DFT-r2SCAN run on Ag1 Ga3 La2 in No. 8 finished: formation energy = -0.65 eV/atom
vdW-DF run on Sr2Pd2Au2SiGe3 in C2 (remark: doubtful: it includes the strain energy of another functional's geometry) finished: formation energy = -0.54 eV/atom